## beta-Si3N4 in P63/m, (0001) facet, 4.4 Å thick
PBEsol results
surface energy: 3.06 J/m^2
observed: Si3N4 (phase not stated): mean surface energy = 1.8 J/m² (powder, clean, not oxidised)

## TaMoC2 in P-6m2, (11-20) facet, 4.4 Å thick
LDA results
surface energy: 3.54 J/m^2

## PrH3O3 in P63/m, (0001) facet, 3.7 Å thick
MACE-MPA-0 (machine-learned potential) results
remark: doubtful
surface energy: 0.42 J/m^2

## Cu3Au-type Pt3Mn, (111) facet, 6.8 Å thick
PBE results
surface energy: 1.66 J/m^2